* ordered Cd0.5Zn0.5O (R3m), +1% biaxial strain in the (11-20) plane, other dimensions held: PBE+D4 strain energy E_s 2.253 meV atom⁻¹, average in-plane stress (σ_xx + σ_yy)/2 (tensile > 0) 2.459 GPa
* NbTa2O6 (P-3m1), -2.4% biaxial strain in the (0001) plane: CHGNet 0.3.0 (machine-learned potential) strain energy E_s 7.750 meV atom⁻¹, average in-plane stress (σ_xx + σ_yy)/2 (tensile > 0) -3.597 GPa
* Na5H7Se4O18 (P-1), +2.4% biaxial strain in the (010) plane, other dimensions held: r2SCAN meta-GGA strain energy E_s 2.439 meV atom⁻¹, average in-plane stress (σ_xx + σ_yy)/2 (tensile > 0) 1.712 GPa
* Mg2Zn3O5 (R3m), -2.25% biaxial strain in the (11-20) plane, other dimensions held: rigid-ion Morse (force field) strain energy E_s 12.23 meV atom⁻¹, average in-plane stress (σ_xx + σ_yy)/2 (tensile > 0) -7.719 GPa